First-principles data

Within r2SCAN, a neutral missing silicon atom in SnSiO₄ in Cmmm, #65 (24-atom supercell) is found to have a mean outward relaxation of the nearest neighbours around the defect of 0.210 Å and a greatest distance moved by any host atom of 0.354 Å.

Within PBE+D3(BJ), a neutral missing lithium atom (3-fold site) in LiScS₂ in P3m1, #156 (36-atom supercell) is found to have a mean outward relaxation of the nearest neighbours around the defect of -0.121 Å and a greatest distance moved by any host atom of 0.133 Å.